Q: What does DFT-r2SCAN give for Ca1 In1 Zn1(10-10) [P-62m, No. 189] (18.8-Å-thick slab)?
A: The density of states N(E) averaged over approximately EF ± 0.2 eV is 0.515 states/eV per atom.

Task: estimate the DFT-r2SCAN result for the neutral Li interstitial (Li_i) in Cr1 K3 O8 [I-42m, No. 121] (24-atom simulation cell).
Answer: net magnetic moment of the simulation cell (spin only) 3 Bohr magnetons and largest local spin magnetic moment μ_spin 1.802 Bohr magnetons

Q: What does DFT-PBEsol give for Ge2 Pt1 Rh1 [Pmn2_1, No. 31]?
A: The density of states N(E) averaged over approximately EF ± 0.4 eV is 0.236 states/eV per atom.

Q: What does DFT-PBEsol give for the (110) surface of CuV2O6 [P-1] (9.6 Å film)?
A: The magnetization M is 0.1 μ_B/atom.

Task: estimate the HSE06+D3(BJ) result for Cl on the S site (Cl_S) (site 2 of 3) in Re2 S3 Te1 [P-1, No. 2] (sublattice concentration 1/18).
Answer: computed largest eigenvalue gap in the neighborhood of the Fermi level 1.075 eV, computed ε(lowest unoccupied) − ε(highest occupied) 1.075 eV, net magnetic moment of the simulation cell (spin only) 1 Bohr magnetons and largest local spin magnetic moment μ_spin 0.623 Bohr magnetons

Task: estimate the DFT-HSE06 result for Pt1 Sc1 Y1 [P-62m, No. 189].
Answer: computed band gap Eg 0.0 eV

Task: estimate the DFT-r2SCAN result for Al1 Sn4(001) [Ccce, No. 68] (13.2-Å-thick slab) (remark: doubtful: it includes the strain energy of another functional's geometry).
Answer: surface energy per unit area 0.4 J m-2

Q: What does PET-OMat-S+D3(BJ) (machine-learned potential) give for a neutral vacant N site (Va_N) (next to 4 In) in Ga1 In5 N6 [P2, No. 3] (relative to the pure elements, supercell of 24 atoms)?
A: The formation energy E_f is 1.2 eV.

Q: What does DFT-PBEsol give for Mg2ZnSb2 [P3m1]?
A: The density of states N(E) averaged over approximately EF ± 0.4 eV is 0.137 states/eV per atom.

Task: estimate the PBEsol+DMFT result for F on the B site (F_B) (site 1 of 2) in B4 C3 Fe4 Y3 [I4/mmm, No. 139] (F doping level: 12.5%).
Answer: largest lasting magnetic moment of any d shell in the paramagnetic regime 1.851 Bohr magnetons and max. instantaneous d moment 2.368 Bohr magnetons

Q: What does r2SCAN+rVV10 give for Te on the Se site (Te_Se) in a sheet of I2 Mg2 Se1 (sublattice concentration 1/7)?
A: The electron affinity χ is 3.3 eV.

Task: estimate the DFT-r2SCAN result for Cr2 Ge1 Mn1 Se6 [R3, No. 146].
Answer: density of states N(E) averaged over approximately EF ± 0.4 eV 0.345 states/eV per atom, spin polarization around the Fermi energy 39.07 % and largest local spin magnetic moment μ_spin 4.020 Bohr magnetons